At the r2SCAN+rVV10 level, amorphous Hf0.75Si0.16Al0.09O0.782N0.782 (remark: a learned potential made the glass) shows a density of 8.576 g/cc, a Young's modulus (Y) of 158 GPa, an average cation coordination number of 5.49, a mean bond length of 2.071 angstrom and a ΔE_f of -2.52 eV atom⁻¹.
At the r2SCAN+rVV10 level, amorphous Ge8Sb30Se62 (remark: a learned potential made the glass) shows a density of 4.933 g/cc, a Young's modulus (Y) of 17.6 GPa, an average atomic coordination of 2.53, a mean bond length of 2.568 angstrom and a ΔE_f of -0.199 eV atom⁻¹.